CuGeP14 (space group P-1) was studied in r2SCAN, where its formation enthalpy equals -0.03 eV atom⁻¹.
Within r2SCAN+rVV10, CsZn4As3 (space group P4/mmm) is found to have a formation enthalpy of -0.40 eV atom⁻¹.
Within r2SCAN, VO2(B) is found to have a formation enthalpy of -2.64 eV atom⁻¹. In experiments on V2O4 (monoclinic distorted rutile, P21/c), the formation enthalpy is -341.2 kcal/mol (298.15 K).
Within r2SCAN, CuRu2I6 (space group Cm) is found to have a formation enthalpy of -0.14 eV atom⁻¹.
Within r2SCAN, VWC2 (space group P63/mmc) is found to have a formation enthalpy of -0.24 eV atom⁻¹.
Within r2SCAN, Ta8NiPd (space group P4/mmm) is found to have a formation enthalpy of -0.07 eV atom⁻¹.
Within r2SCAN, Al14O20(O2) (space group C2/m) (non-spin-polarized) is found to have a formation enthalpy of -3.14 eV atom⁻¹.
Within r2SCAN, Hf12TlGe4C6Bi (space group P-6) is found to have a formation enthalpy of -0.81 eV atom⁻¹.
Ti3V3C5 (space group Cm) was studied in r2SCAN, where its formation enthalpy equals -0.83 eV atom⁻¹.
NaSr4SnSe2S2 (space group P-42m) was studied in r2SCAN, where its formation enthalpy equals -1.94 eV atom⁻¹.
Within r2SCAN, Ba4CuZn3Si19 (space group R3c) is found to have a formation enthalpy of -0.21 eV atom⁻¹.
CaFe3Ga2 (space group P6/mmm) was studied in r2SCAN, where its formation enthalpy equals -0.10 eV atom⁻¹.
Within r2SCAN, Y6NiGa3Ge2 (space group P21/m) is found to have a formation enthalpy of -0.79 eV atom⁻¹.
Ir2Sn2Sb (space group P63/mmc) was studied in r2SCAN, where its formation enthalpy equals -0.25 eV atom⁻¹.
Within r2SCAN+rVV10, IrSbP (space group P21/c) is found to have a formation enthalpy of -0.64 eV atom⁻¹.
ThAgAsO (space group Cmme) was studied in r2SCAN, where its formation enthalpy equals -1.98 eV atom⁻¹.